First-principles data

## CrF6Tl (R-3, #148), neutral F vacancy defect, 32-atom cell
DFT-HSE06 results
calculated E_gap (HOMO-LUMO): 1.372 eV
total magnetization of the cell: 11 Bohr magnetons
largest single-site spin moment (m_max): 2.857 Bohr magnetons

## As3Ga2In2P (Cmm2, #35), Cd incorporated on the In sublattice, 1 in 8
DFT-HSE06 results
calculated max. energy gap near EF: 0.733 eV
calculated E_gap (HOMO-LUMO): 0.000 eV

## CoIrSi4 (P4/mmm, #123), neutral Ir vacancy defect, 24-atom cell, from the pure elements
DFT-r2SCAN results
formation energy: 3.27 eV

## Ir3V2Zn (P4/mmm, #123), Al incorporated on the Zn sublattice, 1 in 4
rev-vdW-DF2 results
D(E) averaged from about 0.4 eV below to about 0.4 eV above EF: 0.845 states/eV per atom

## Ag2InMg (Fm-3m, #225), Au incorporated on the Ag sublattice, 1 in 16
DFT-r2SCAN results
substitutional energy: -0.57 eV

## Ba3Mg2Al7 (C2/m), Li substituting for Mg, 1 in 6
AM05 results
D(E) averaged from about 0.4 eV below to about 0.4 eV above EF: 0.451 states/eV per atom

## In3GaS4Te2 (Cm), As substituting for S (site 4 of 4), 1 in 12
r2SCAN+SOC results
D(E) averaged from about 0.4 eV below to about 0.4 eV above EF: 0.149 states/eV per atom

## cubic Y2O3 (Ia-3), Ba substituting for Y (site 1 of 2), 1 in 16
SOGGA results
remark: doubtful: it includes the strain energy of another functional's geometry
substitutional energy: 5.24 eV

## Ru3B (Cmcm), (110) surface, 13.3 Å film
r2SCAN+D3(BJ)-ATM+SOC results
calculated Eg: 0.00 eV

## (101)-oriented ordered Sr0.5Ca2.5Zn2 surface (P4/mmm, #123), 10.8 Å film
BEEF-vdW results
remark: doubtful
D(E) averaged from about 0.2 eV below to about 0.2 eV above EF: 0.925 states/eV per atom

## Hg7Se2Te5 (Cm, #8), neutral Hg vacancy defect (site 7 of 7), 42-atom cell, from the pure elements
DFT-r2SCAN results
formation energy: 1.64 eV

## MnFe4Co6Ge (Imm2)
DFT-PBEsol results
formation energy per atom: -0.08 eV per atom